We ran DFT-r2SCAN on orthorhombic LiAgNaTaTe4 [P222] (in the LiAgCuTaTe4 lattice) and found that its hole effective mass m_h* harmonically averaged over directions is 0.688 m_e.